## AgInGeS4 (I-4, tetragonal), Cl_S center, 1-in-20 replacement
r²SCAN+D3(BJ)-ATM results
remark: doubtful
calculated widest gap near the Fermi level: 0.800 eV

## Sr3YIr8 (Cm, monoclinic), neutral V_Ir center (site 3 of 4), calculated in a cell of 36 atoms
r²SCAN results
density of states within about 0.4 eV of the Fermi level: 0.730 states/eV per atom